Computed values

Q: What does r2SCAN+rVV10 give for CuHf4N3 in #166?
A: The formation energy is -1.48 eV per atom.

Task: estimate the r2SCAN+U result for YCrTeO6 in #163.
Answer: formation energy -2.41 eV per atom

Task: estimate the r2SCAN+rVV10 result for NbAu3 in #139.
Answer: formation energy -0.04 eV per atom

Task: estimate the r2SCAN+rVV10 result for Ca4TiN4 in #2.
Answer: formation energy -1.41 eV per atom

Q: What does HSE06+D3 give for SbAsSe3 in #62?
A: The formation energy is -0.18 eV per atom.

Q: What does r2SCAN+rVV10 give for MgCdGe2P4 in I-4?
A: The formation energy is -0.28 eV per atom.

Task: estimate the r2SCANh result for Ho3GaO6 in #36.
Answer: formation energy -3.52 eV per atom

Q: What does r²SCAN give for Ti2VIn in #123?
A: The formation energy is -0.19 eV per atom.

Task: estimate the HSE06 result for AuScS2 in R-3m.
Answer: formation energy -1.38 eV per atom

Q: What does r2SCAN+rVV10 give for Ca4YO(BO3)3 in #8?
A: The formation energy is -3.28 eV per atom.

Task: estimate the r2SCANh result for TbAgTe2 in P-421m.
Answer: formation energy -1.16 eV per atom

Q: What does r²SCAN give for Ca2SnGeN4 in #121?
A: The formation energy is -0.49 eV per atom.

Task: estimate the PBE0 result for cubic perovskite SrGeO3.
Answer: formation energy -2.28 eV per atom

Task: estimate the rev-vdW-DF2 result for CsPN2 in #15.
Answer: formation energy -0.61 eV per atom

Q: What does r²SCAN give for MnGa4O8 in #12?
A: The formation energy is -2.06 eV per atom.

Q: What does r2SCAN+rVV10 give for InSCl in #59?
A: The formation energy is -1.07 eV per atom.

Task: estimate the r2SCAN+rVV10 result for Sc4Sb3Te in Pm-3m.
Answer: formation energy -1.20 eV per atom

Task: estimate the HSE06 result for TlVO3 in #57.
Answer: formation energy -1.98 eV per atom

Q: What does r²SCAN give for rocksalt CaTe?
A: The formation energy is -1.93 eV per atom.
When it is measured, the formation enthalpy is -263.6 kJ/mol (B1, 298.15 K).

Q: What does r2SCAN+rVV10 give for HgCdO2 in #12?
A: The formation energy is -0.90 eV per atom.

Q: What does HSE06 give for Y3Sb5O12 in #217?
A: The formation energy is -2.27 eV per atom.

Q: What does r2SCAN+rVV10 give for Ag2MoCl6 in R-3?
A: The formation energy is -0.95 eV per atom.

Q: What does r²SCAN give for Hf2N in #58?
A: The formation energy is -1.38 eV per atom.

Task: estimate the r²SCAN result for Pr3Pt3Sb4 in I-43d.
Answer: formation energy -1.14 eV per atom